Computed values

## ScCl (R-3m)
r2SCAN+rVV10 results
minimum Sc–Cl interatomic distance: 2.58 Å

## Sc$_3$Ni$_2$Ag$_3$ (P$\bar{6}$2m)
r2SCAN meta-GGA results
ε′(633 nm): -5.4
dielectric loss factor ε″ at 633 nm wavelength: 14

## Mg2Ag5Ga4 (P-1)
r2SCAN meta-GGA results
silver 4d occupation number per atom: 9.8
mean energy of the filled silver 4d states measured from the Fermi level: -5.35 eV
gallium 4s occupation number per atom: 1.3
mean energy of the filled gallium 4s states measured from the Fermi level: -6.63 eV
gallium 4p occupation number per atom: 2.7
mean energy of the filled gallium 4p states measured from the Fermi level: -3.56 eV

## CsRb$_2$TlBr$_4$ (P2/m)
r2SCAN+rVV10 results
calculated smallest same-k valence-to-conduction gap with SOC: 3.89 eV